With vdW-DF3-opt2, we obtain for W$_4$S$_6$TeSe (space group Pm) (remark: doubtful: it includes the strain energy of another functional's geometry) an energy of mixing from W2S3Te and W2S3Se in the R3m structure of -3.665 meV/atom.